First-principles data

compound & system & theory & remark & isotropic ¹⁷⁷Hf hyperfine coupling a [MHz] & axial ¹⁷⁷Hf hyperfine coupling b (A∥ = a + 2b) [MHz] \\
\hline
baddeleyite-type HfO$_2$ & pair made of tantalum replacing hafnium and indium replacing hafnium, charge +1, spin 1/2, about C1 symmetry, nucleus: Hf with 7 O at 2.04 to 2.23 Å, 2.23 Å from the atom with the most spin & DD-PBE0 on HSE06 geometries & the isotropic part lacks core polarization & -14.4 & -0.69 \\